{"compound": "(2×1)-reconstructed Si0.5Ge0.5(100) surface with one H bonded to each dimer atom and 1.6 HCl per nm² added afterward", "system": "recoil ejection of GeH2 from the surface, kick along the outward normal to the group GeH2 as a whole, which has 1 Ge-Ge and 1 Ge-Si bonds to the surface and whose Ge lies 1.82 Å below the highest atom, 1.22 nm² cell at 0 K", "method": "r²SCAN", "remark": "Bader's method divides the host's own bonds unreliably", "net Bader charge of the kicked germanium atom prior to recoil [e]": 0.47, "pre-recoil average Bader net charge of the germanium atoms bonded to it [e]": -0.11, "pre-recoil average Bader net charge of the silicon atoms bonded to it [e]": 0.07}